When a Si atom (bonded to 2 O at 1.61 to 1.62 Å, 1 Cl at 2.04 Å and 1 Si at 2.36 Å; bonded to the added Cl; 0.8 Å into the Si from the interface) at a regular Si-Si bond with added Cl (charge 0; spin moment 1 μB; 1.0 Å into the Si from the interface) in a stack of Si(001)–SiO2 interface model 2 is calculated with PBEsol ΔSCF on HSE06 geometries (remark: atoms' shifts narrowly missed their lab check; one small model of the interface; the named bond stays whole, and another breaks; the frozen core made Si's shifts 12% too large in test molecules), the Si 2p initial-state shift referenced to the same atom without the defect is 0.29 eV and the final-state component of the Si 2p CLS vs. the same atom in the defect-free cell is 0.36 eV.

When the breaking of the Si-N bond by NH2O⁻(aq) in SiN_x modeled as the cluster Si(NH2)3-N(SiH3)2 (with 3 extra explicit water molecules and 1 M etchant, via an associative route) is calculated with ωB97M-V/SMD//B3LYP-D4 (remark: this method missed its lab check), the Gibbs free energy of the product complex relative to the separated reactants at 25 °C is -17.7 kJ/mol.

We ran HISS on nitrogen at the oxygen position in monoclinic O2Zr (at the O site with 3 Zr neighbors (average distance 2.09 Å), spin moment 1 μB in the +4 charge state and 0 μB in the +3 charge state, with the +3 charge state in a metastable structure) (remark: it has rearranged away from the named sites; one charge is never the lowest (negative U)) and found that its configuration coordinate displacement ΔQ for the +4/+3 transition is 2.84 amu^½ Å and its max. atomic displacement, +4/+3 is 0.33 Å.

When the aqueous half-reaction [Ir(NH3)3(H2O)3]⁴⁺ + e⁻ ⇌ [Ir(NH3)3(H2O)3]³⁺ is calculated with ωB97M-V/SMD//B3LYP-D4 with 12 explicit outer waters (remark: the method's mean absolute error on like measurements is 0.19 V; a species often fell apart among outer waters), the standard reduction potential on the SHE scale is 2.41 V.